crystal  symmetry  system  method  remark  result
amorphous In-Zn oxide (In:Zn = 1:2)  -  Zn atom (bonded to 4 O at 1.96 to 1.99 Å) (the higher in coupling of 2 such), defect-free, quenched sample 1  HSE06 on r2SCAN geometries  such values missed their lab check; a learned potential made the glass  ⁶⁷Zn quadrupole coupling constant (C_Q) 18.6 MHz
cubic RuAl  Pm$\bar{3}$m  step running parallel to [011] on Al-terminated (100) terraces, unreconstructed, one layer high, from the vicinal (5 -1 1) surface with terraces 10.5 Å wide, second lowest-energy edge termination in PBEsol at midway chemical potentials, whose least coordinated atom is Al with 4 neighbours, with 1 more Al atom per period than the crystal and its terraces would have  PBEsol  -  decrease in step formation energy per step period upon structural relaxation -64 meV; number of extra broken bonds per step period relative to the terraces (3.09 Å cutoff) 12; step-edge repeat length 4.21 Å; h$_{step}$ 2.98 Å